We ran r2SCAN+rVV10 on Y6NiBr10(010) (space group #2) (thickness t = 8.1 Å) and found that its EA is 3.3 eV.

We ran HISS+SOC on Cs2TiF4Cl2(010) (space group #12) (thickness t = 13.7 Å) and found that its EA is 3.2 eV.

When Hg2ZnTe3(11-20) (space group #156) (thickness t = 4.5 Å) is calculated with HSE12s, the EA is 3.4 eV.

We ran r²SCAN on Zr2N2O(101) (space group #139) (thickness t = 11.3 Å) and found that its EA is 2.7 eV.

When HgZn2S2Se(11-20) (space group #156) (thickness t = 4.0 Å) is calculated with r²SCAN, the EA is 3.8 eV.

When a slab model of the (110) surface of K2Li2SnTe4 (thickness: approx. 9 Å, indexing: ordered cell, substitution: Se for outermost Te) is calculated with PBEsol, the EA is 4.0 eV.

We ran HSEsol on the (110) surface of Li2BrI (space group I-42d) (4.3 Å film) and found that its EA is 1.8 eV.

We ran LDA on Pb3SnS3Se(11-20) (space group #160) (thickness t = 4.2 Å) and found that its EA is 3.6 eV.

When a (010) film of Ca2VO4 (about 14 Å thick (on the ordered crystal's own axes)) is calculated with HSE06, the EA is 1.2 eV.

When a two-dimensional structure of SbSeCl (space group #12) (2-layer) is calculated with rVV10, the EA is 5.2 eV.

When a two-dimensional structure of TiGeTe4 (space group #36) (1 monolayer) is calculated with rVV10, the EA is 4.3 eV.

When wolframite-type GaTaO4(010) (thickness t = 5.6 Å) is calculated with HSE06 (remark: doubtful: the cells may differ in a second way, such as a distortion that only some of them made, so their differences needn't come from the stated change), the EA is 3.2 eV.

When CsSrSbBr6(11-20) (space group #149) (thickness t = 15.2 Å) is calculated with r²SCAN (remark: doubtful: the cells may differ in a second way, such as a distortion that only some of them made, so their differences needn't come from the stated change), the EA is 3.5 eV.

When the (11-20) surface of Cd4ZnS4Te (space group R3m) (6.2 Å film) is calculated with PBEsol, the EA is 4.0 eV.

We ran r²SCAN on Li2EuGeS4(100) (space group #121) (thickness t = 16.2 Å) and found that its EA is 4.1 eV.

When GdVO3(100) (space group #62) (thickness t = 8.4 Å) is calculated with HSE06 (remark: not the ground state; doubtful), the EA is 2.2 eV.